- cubic NiAl (nickel monoaluminide) (Pm-3m), free-standing [110] nanowire (d = 1.46 nm), 58 atoms per unit cell, composition Al29Ni29: PBEsol on rescaled r2SCAN geometries (remark: a slightly lower magnetic state may exist) g(E_F), electronic density of states per atom at the Fermi level 0.548 states/(eV atom)
- orthorhombic NiSi (nickel monosilicide) (Pnma), freestanding 0.84-nm-thick (001)-oriented thin film, slab of 12 atomic layers cleaved to leave Si 0.59 Å above the underlying Ni plane on each face, upper face carrying an ordered array of 5.9 O adatoms per nm²: RPBE on rescaled r2SCAN geometries N(E_F) per atom of the conductor 0.402 states/(eV atom)
- Pt (Fm-3m), free-standing 1.81 nm thick (111) film, 8 atomic layers: RPBE on rescaled PBEsol geometries g(E_F), electronic density of states per atom at the Fermi level 2.39 states/(eV atom)
- hexagonal Ru (elemental ruthenium) (P6_3/mmc), freestanding 1.07-nm-thick (0001)-oriented thin film, 5 layers of atoms, upper face decorated with ordered chlorine adatoms at an areal density of 7.9 nm⁻²: RPBE on rescaled r2SCAN geometries N(E_F) per atom of the conductor 1.19 states/(eV atom)
- cubic Cu (copper) (Fm-3m), free-standing [100] nanowire (d = 0.75 nm), 14-atom repeat unit: PBEsol on rescaled r2SCAN geometries g(E_F), electronic density of states per atom at the Fermi level 0.427 states/(eV atom)
- orthorhombic LuSi (lutetium monosilicide) (Cmcm), Lu lattice sites left vacant at random, defect-to-lattice-site ratio 6.2:100, corresponding to 12% of the lutetium positions: r2SCAN on PBEsol geometries g(E_F), electronic density of states per atom at the Fermi level 0.43 states/(eV atom)
- cubic RhAl (rhodium aluminide) (Pm-3m), randomly located oxygen interstitial defects (O_i), 2.8 defects per 100 lattice sites: r2SCAN on PBEsol geometries g(E_F), electronic density of states per atom at the Fermi level 0.23 states/(eV atom)
- orthorhombic IrSi (iridium monosilicide) (Pnma), silicon atoms randomly occupying iridium lattice sites, defect-to-lattice-site ratio 6.0:100, corresponding to 12% of the iridium positions: DFT-PBEsol (remark: a cell changed shape, which a film might not allow) g(E_F), electronic density of states per atom at the Fermi level 0.23 states/(eV atom)
- orthorhombic TiSi2 (titanium disilicide) (Fddd), freestanding 1.98-nm-thick (111)-oriented thin film, 32-atomic-layer slab, Si termination on both sides, each truncated 0.28 Å above the underlying Si layer, axes chosen so that a < b < c: PBEsol on rescaled r2SCAN geometries (remark: partly reconstructed from the ideal cut) g(E_F), electronic density of states per atom at the Fermi level 0.461 states/(eV atom)
- tetragonal MoSi2 (moly disilicide) (I4/mmm), freestanding 1.17-nm-thick (001)-oriented thin film, atomic layers: 9, termination: Si on Mo (both surfaces), as-cut outer layer spacing: 1.29 Å: PBEsol on rescaled r2SCAN geometries g(E_F), electronic density of states per atom at the Fermi level 0.194 states/(eV atom)
- orthorhombic RhSi (rhodium monosilicide) (Pnma), free-standing [100] nanowire (d = 0.43 nm), 6 atoms per unit cell, composition Rh3Si3: RPBE on rescaled r2SCAN geometries (remark: partly reconstructed from the ideal cut) g(E_F), electronic density of states per atom at the Fermi level 0.372 states/(eV atom)
- cubic AlIr (Pm-3m), chlorine atoms randomly occupying iridium lattice sites, defect-to-lattice-site ratio 2.8:100, corresponding to 6% of the iridium positions: LDA on PBEsol geometries (remark: many defects may have changed form on relaxing) g(E_F), electronic density of states per atom at the Fermi level 0.18 states/(eV atom)
- cubic ZrN (zirconium(III) nitride) (Fm-3m), chlorine atoms randomly occupying nitrogen lattice sites, defect-to-lattice-site ratio 5.8:100, corresponding to 12% of the nitrogen positions: LDA on PBEsol geometries g(E_F), electronic density of states per atom at the Fermi level 0.35 states/(eV atom)
- CoSi2 (Fm-3m), free-standing 0.75 nm thick (110) film, 4 atomic layers, with 5 N atoms/nm² adsorbed in an ordered layer on the top face: PBEsol on rescaled r2SCAN geometries N(E_F) per atom of the conductor 0.563 states/(eV atom)
- cubic Al3Sc (scandium trialuminide) (Pm-3m), free-standing [100] nanowire (d = 0.92 nm), 16 atoms per unit cell, composition Al12Sc4: DFT (r2SCAN) g(E_F), electronic density of states per atom at the Fermi level 0.329 states/(eV atom)
- tetragonal CuAl2 (copper dialuminide) (I4/mcm), freestanding 1.84-nm-thick (110)-oriented thin film, atomic layers: 17, termination: Al on both faces, as-cut spacing to next Al layer: 1.35 Å, adsorbate: ordered N on top face, coverage: 4.9 atoms/nm²: RPBE on rescaled r2SCAN geometries N(E_F) per atom of the conductor 0.337 states/(eV atom)
- cubic RuAl (ruthenium monoaluminide) (Pm-3m), molybdenum atoms randomly occupying aluminum lattice sites, defect-to-lattice-site ratio 11.8:100, corresponding to 24% of the aluminum positions: DFT-PBEsol g(E_F), electronic density of states per atom at the Fermi level 0.39 states/(eV atom)
- HfN (Fm-3m), randomly placed S atoms on N sites, 2.9 per 100 lattice sites, or 6% of the N sites: r2SCAN on PBEsol geometries g(E_F), electronic density of states per atom at the Fermi level 0.29 states/(eV atom)
- tetragonal TaP (tantalum monophosphide) (I4_1md), freestanding 1.16-nm-thick (100)-oriented thin film, 7-layer slab: PBEsol on rescaled r2SCAN geometries g(E_F), electronic density of states per atom at the Fermi level 0.403 states/(eV atom)
- cubic TiN (titanium(III) nitride) (Fm-3m), Ti lattice sites left vacant at random, defect-to-lattice-site ratio 2.9:100, corresponding to 6% of the titanium positions: LDA on PBEsol geometries g(E_F), electronic density of states per atom at the Fermi level 0.37 states/(eV atom)
- non-crystalline Ta36Si24N40, generated by melt quenching: LDA on PBEsol geometries (remark: a learned potential made the glass) total DOS per atom at the Fermi energy 0.32 states/(eV atom)
- NiSi2 (Fm-3m), antisite disorder, long-range order parameter 0.89, where 1 is ordered and 0 random: r2SCAN on PBEsol geometries g(E_F), electronic density of states per atom at the Fermi level 0.24 states/(eV atom), energy per atom relative to the perfect crystal 0.056 eV/atom
- cubic Ir (iridium) (Fm-3m), free-standing [111] nanowire (d = 1.22 nm), 55-atom repeat unit: PBEsol on rescaled r2SCAN geometries g(E_F), electronic density of states per atom at the Fermi level 1.19 states/(eV atom)
- tetragonal Al3Nb (niobium trialuminide) (I4/mmm), Al lattice sites left vacant at random, D0₂₂ structure, 12.0 defects per 100 lattice sites, i.e. 16% of the Al sublattice: DFT-PBEsol (remark: the lattice partly rebuilt itself on relaxing; a cell changed shape, which a film might not allow; not fully relaxed) g(E_F), electronic density of states per atom at the Fermi level 0.51 states/(eV atom)